Simulation summary

According to SCAN0, Mo_Al in cubic aluminum antimonide (substitution level 1/16) has a net spin magnetic moment per cell of 1 Bohr magnetons and a maximum spin magnetic moment on a single atom of 1.086 Bohr magnetons.